Computed values

With r2SCAN, we obtain for an ordered alloy with beryllium at a site fraction x = 1/8 on the gallium sublattice of gallium arsenide (space group F-43m) (neutral Ga7BeAs8 cell of symmetry F-43m, in shear on (111) along [11-2], other stresses relaxed) a shortest Be-As distance (among the unstrained crystal's neighbours, at the highest stress) of 2.24 Å, a longest Be-As distance (among the unstrained crystal's neighbours, at the highest stress) of 2.45 Å, a shortest Ga-As distance (among the unstrained crystal's neighbours, at the highest stress) of 2.43 Å and a longest Ga-As distance (among the unstrained crystal's neighbours, at the highest stress) of 2.57 Å.